Compound	System	Method	Remark	Stiffness matrix element C11 [GPa]	Stiffness matrix element C22 [GPa]	Stiffness matrix element C33 [GPa]	Stiffness matrix element C23 [GPa]	Stiffness matrix element C13 [GPa]	Stiffness matrix element C12 [GPa]
polar orthorhombic (Pca21) Hf0.5Zr0.5O2 with La on 6.25% of the cation sites and Cl on 3.12% of the anion sites	stress-free, one Hf15Zr15La2O62Cl2 SQS, monodomain, 1 = long axis, 3 = polarization direction with fluorite as the nonpolar reference	r2SCAN meta-GGA	not checked against measurements	326	344	345	115	90	129
polar Pca2₁ phase of ZrO2 with 12.5 cat.% La and 6.25 cat.% Mo	stress-free, one Zr26La4Mo2O64 SQS, monodomain, 1 = long axis, 3 = polarization direction with fluorite as the nonpolar reference	DFT-LDA	not checked against measurements	303	326	337	137	119	127